K2Mn2FeS4 in C222 by PBE → density ρ 3.12 g/cm3, energy above the convex hull of competing phases 18 meV atom⁻¹, E_coh per atom 3.83 eV atom⁻¹
Mg2Pd3Zn2Pb in P6_3/mmc by r²SCAN → formation enthalpy -0.40 eV atom⁻¹
RbAgS2 in P4/mbm by r²SCAN+rVV10 → total magnetic moment per atom 0.00 μB per atom
CaAgSn in Pnma by r²SCAN → total magnetic moment per atom 0.00 μB per atom
FeCr(BO3)2 in P2_1/c by r²SCAN+U with spin-orbit coupling → canting angle 0.70 degrees, weak moment m_WFM per magnetic atom 0.048 μB
UCo3C in Pm-3m by r²SCAN → average volume per atom 12.4 Å³/atom
RbCu2O2F in I4_1md by HSE06 → theoretical direct band gap 3.54 eV
Mn2AsCl in P-3m1 by r²SCAN+U+rVV10 → total magnetic moment per atom 0.00 μB per atom
Na2Ta3Se9 in Imm2 by r²SCAN → total magnetic moment per atom 0.00 μB per atom
MgNi4In in F-43m by PBE → formation enthalpy -0.16 eV atom⁻¹
NaFeS2 in I-42d by PBE → density ρ 2.58 g/cm3, energy above the convex hull of competing phases 41 meV atom⁻¹, E_coh per atom 3.74 eV atom⁻¹
ZrNS in P-3m1 by r²SCAN+rVV10 → total magnetic moment per atom 0.00 μB per atom
KLaGeS4 in P2_1 by r²SCAN+rVV10 → density ρ 3.43 g/cm3, energy above the convex hull of competing phases -27 meV atom⁻¹, E_coh per atom 4.60 eV atom⁻¹
BaGa2SiS6 in P1 by r²SCAN+rVV10 → total magnetic moment per atom 0.00 μB per atom
NaC4 in P-3m1 by r²SCAN+rVV10 → total magnetic moment per atom 0.00 μB per atom
NaAu3Tl2As2 in R3m by HSE06 → theoretical E_gap 0.26 eV